DFT results

Ga<sub>3</sub>PO<sub>7</sub> (R3m), +3% biaxial strain in the (0001) plane, other dimensions held | GFN1-xTB (tight binding) | elastic strain energy 15.92 meV/atom | mean in-plane stress (negative in compression) 6.773 GPa
ordered Sn<sub>0.5</sub>Ge<sub>0.5</sub>Se<sub>2</sub> (P2/m), +1% uniaxial strain along [001] | DFT (LDA) | elastic strain energy 0.709 meV/atom | stress along the uniaxial loading direction (positive for tension) 0.884 GPa
fergusonite lanthanum niobate (C2/c), -1.5% biaxial strain in the (001) plane | optB88-vdW | elastic strain energy 2.136 meV/atom | mean in-plane stress (negative in compression) -1.765 GPa
2H-zinc selenide, +1.5% biaxial strain in the (0001) plane, other dimensions held | PBE+D3(BJ) | elastic strain energy 4.552 meV/atom | mean in-plane stress (negative in compression) 2.111 GPa
Sc<sub>3</sub>YIn<sub>4</sub>N<sub>8</sub> (P3m1), -2% biaxial strain in the (11-20) plane | SevenNet-0 (machine-learned potential) | elastic strain energy 5.471 meV/atom | mean in-plane stress (negative in compression) -2.660 GPa
CaFCl (P63/mmc), +1% biaxial strain in the (11-20) plane | DFT-PBE | elastic strain energy 0.598 meV/atom | mean in-plane stress (negative in compression) 0.486 GPa
tetragonal zirconia, +1.5% uniaxial strain along [110] | DFT-PBEsol | elastic strain energy 3.192 meV/atom | stress along the uniaxial loading direction (positive for tension) 6.238 GPa
calcium orthostannate (Pbam), -1% uniaxial strain along [001] | PBE+D3 | elastic strain energy 0.864 meV/atom | stress along the uniaxial loading direction (positive for tension) -2.094 GPa
AlN (P63/mmc), +1.5% uniaxial strain along [11-20], other dimensions held | MEAM (force field) | elastic strain energy 2.954 meV/atom | stress along the uniaxial loading direction (positive for tension) 6.841 GPa
BiSb<sub>3</sub>S<sub>6</sub>, ultrathin sheet, +0.8% biaxial strain in its plane | MACE-MPA-0 (machine-learned potential) (remark: doubtful: it relaxed to a cell whose proportions differ from the given one's by over 8%) | elastic strain energy 0.408 meV/atom | mean normal membrane stress (tension positive) 0.278 N/m
Ge<sub>2</sub>Bi<sub>2</sub>Te<sub>5</sub> (Cm), -2.4% biaxial strain in the (001) plane, other dimensions held | DFT-PBEsol | elastic strain energy 12.93 meV/atom | mean in-plane stress (negative in compression) -2.950 GPa
ordered Mg<sub>0.5</sub>Zn<sub>0.5</sub>O (R3m), +1.2% uniaxial strain along [11-20] | PET-OMat-S (machine-learned potential) | elastic strain energy 0.694 meV/atom | stress along the uniaxial loading direction (positive for tension) 1.512 GPa
CuAgBr<sub>2</sub> (R3m), +0.75% uniaxial strain along [0001] | PET-OMAD-S (machine-learned potential) | elastic strain energy 0.173 meV/atom | stress along the uniaxial loading direction (positive for tension) 0.302 GPa
Pb2MgSSe2 (Immm), +1% biaxial strain in the (010) plane | MACE-MPA-0 (machine-learned potential) | elastic strain energy 1.918 meV/atom | mean in-plane stress (negative in compression) 1.134 GPa
ordered InGa<sub>0.5</sub>Al<sub>0.5</sub>O<sub>3</sub> (P-6m2), +1% biaxial strain in the (0001) plane | MACE-MPA-0 (machine-learned potential) | elastic strain energy 2.047 meV/atom | mean in-plane stress (negative in compression) 2.770 GPa
Sc2GeHfO7 (Cm), -1% biaxial strain in the (001) plane | PET-MAD-S 1.6 (machine-learned potential) | elastic strain energy 1.982 meV/atom | mean in-plane stress (negative in compression) -2.413 GPa
GaIn<sub>2</sub>As<sub>3</sub> (Cc), +3% shear strain between [001] and [010] | DFT-PBE | elastic strain energy 2.294 meV/atom | stress in shear 0.926 GPa
CdAg<sub>7</sub> (Cmmm), -2% biaxial strain in the (010) plane | DFT-PBEsol (remark: doubtful) | elastic strain energy 5.627 meV/atom
strontium stannate (Imma), +0.8% uniaxial strain along [100] | rigid-ion Morse (force field) | elastic strain energy 0.601 meV/atom | stress along the uniaxial loading direction (positive for tension) 1.795 GPa
ZnCdCaS<sub>3</sub> (P3m1), +2% biaxial strain in the (0001) plane, other dimensions held | vdW-DF-C09 | elastic strain energy 7.129 meV/atom | mean in-plane stress (negative in compression) 2.221 GPa
MnFeCo2 (P2/m), +2% uniaxial strain along [100] | MEAM (force field) | elastic strain energy 4.020 meV/atom | stress along the uniaxial loading direction (positive for tension) 5.542 GPa
ordered Cd<sub>0.5</sub>Zn<sub>0.5</sub>O (Cm), +1% uniaxial strain along [010], other dimensions held | DFT-PBE | elastic strain energy 0.601 meV/atom | stress along the uniaxial loading direction (positive for tension) 1.533 GPa
titanium orthosilicate (F-43m), +2.4% shear strain between [110] and [001] | PW91 (remark: doubtful: it includes the strain energy of another functional's geometry) | elastic strain energy 1.070 meV/atom
IrCo5 (C2/m), +1.5% uniaxial strain along [100], other dimensions held | DFT-PBEsol (remark: doubtful) | elastic strain energy 3.033 meV/atom
SnHfS<sub>4</sub> (P-3m1), +2.4% biaxial strain in the (0001) plane | vdW-DF-cx | elastic strain energy 12.06 meV/atom | mean in-plane stress (negative in compression) 3.488 GPa
ZnCaO<sub>2</sub> (P3m1), -1.5% biaxial strain in the (11-20) plane | MACE-MPA-0 (machine-learned potential) | elastic strain energy 1.870 meV/atom | mean in-plane stress (negative in compression) -1.255 GPa
Sc<sub>4</sub>YN<sub>5</sub> (C2/m), -1% biaxial strain in the (001) plane | DFT-PBEsol | elastic strain energy 3.601 meV/atom | mean in-plane stress (negative in compression) -4.694 GPa
monoclinic Cr<sub>3</sub>Se<sub>4</sub>, -0.8% uniaxial strain along [010] | PET-OMat-S (machine-learned potential) | elastic strain energy 0.327 meV/atom | stress along the uniaxial loading direction (positive for tension) -0.679 GPa
scandium monotelluride (P6<sub>3</sub>/mmc), +3% uniaxial strain along [0001] | DFT (LDA) | elastic strain energy 3.598 meV/atom | stress along the uniaxial loading direction (positive for tension) 1.730 GPa
CaKCO<sub>3</sub>F (P-6m2), -3.6% biaxial strain in the (0001) plane, other dimensions held | DFT-PBEsol | elastic strain energy 20.12 meV/atom | mean in-plane stress (negative in compression) -6.501 GPa
Ge3Si (P3m1), -0.75% biaxial strain in the (0001) plane | DFT (LDA) | elastic strain energy 1.529 meV/atom | mean in-plane stress (negative in compression) -1.566 GPa
VTa<sub>3</sub>O<sub>10</sub> (Pm), +2% biaxial strain in the (001) plane, other dimensions held | SevenNet-0 (machine-learned potential) | elastic strain energy 12.38 meV/atom | mean in-plane stress (negative in compression) 6.091 GPa